Computed values

r2SCAN run on Ni2RhCu in P4/mmm (remark: the magnetic order is undecided) finished: magnetic moment per atom = 0.6 μ_B/atom
r2SCAN+rVV10 run on Sr3BiI3 in Pm-3m finished: magnetic moment per atom = 0.0 μ_B/atom
r2SCAN run on Mg2ZnBeTe4 in Pmn21 finished: magnetic moment per atom = 0.0 μ_B/atom
r2SCAN run on Fe4Ni5P4 in I4/m finished: magnetic moment per atom = 0.0 μ_B/atom
r2SCAN run on Rh4Pd4Zn6Te in I4mm finished: magnetic moment per atom = 0.0 μ_B/atom
r2SCAN run on Ti4Au4C3 in P4/mmm (remark: the magnetic order is undecided) finished: magnetic moment per atom = 0.1 μ_B/atom
r2SCAN run on Mg2Cu in Fddd finished: magnetic moment per atom = 0.0 μ_B/atom
r2SCAN run on NaCuO2 in C2/m finished: magnetic moment per atom = 0.0 μ_B/atom
rev-vdW-DF2 run on MoGeSi in P4/nmm finished: magnetic moment per atom = 0.0 μ_B/atom
r2SCAN+rVV10 run on MnTa3Se6 in P6322 finished: magnetic moment per atom = 0.4 μ_B/atom
HSE06 run on Ca7Cu8ZnO16 in P4mm finished: magnetic moment per atom = 0.0 μ_B/atom
r2SCAN+rVV10 run on Cd3Te2Br2 in P-4m2 finished: magnetic moment per atom = 0.0 μ_B/atom
r2SCAN run on ZrAu3 in Pmmn finished: magnetic moment per atom = 0.0 μ_B/atom
r2SCAN+rVV10 run on Pt3Rh6Se16 in P-1 finished: magnetic moment per atom = 0.0 μ_B/atom
r2SCAN+rVV10 run on PbTi2O6 in Pbcn finished: magnetic moment per atom = 0.0 μ_B/atom
r2SCAN run on PdTi5Te10 in Cm finished: magnetic moment per atom = 0.0 μ_B/atom
r2SCAN+rVV10 run on ordered ZnGa2Se2.5S1.5 in P21 finished: magnetic moment per atom = 0.0 μ_B/atom
r2SCAN run on Ti5TaW3 in P31m finished: magnetic moment per atom = 0.0 μ_B/atom
HSE06 run on NdOCl in P4/nmm (remark: 4f moments left out) finished: magnetic moment per atom = 0.0 μ_B/atom
r2SCAN run on ordered NbGaGe0.5Si0.5 in Amm2 finished: magnetic moment per atom = 0.0 μ_B/atom
r2SCAN run on NbRh3Ga2 in P21/m finished: magnetic moment per atom = 0.0 μ_B/atom
HSE06 run on RbSr3Cu11CoO16 in Cm (remark: the magnetic order is undecided) finished: magnetic moment per atom = 0.0 μ_B/atom
r2SCAN run on Co2AlC in P4/mmm finished: magnetic moment per atom = 0.0 μ_B/atom
r2SCAN+rVV10 run on Ca3C16I2 in R-3m finished: magnetic moment per atom = 0.0 μ_B/atom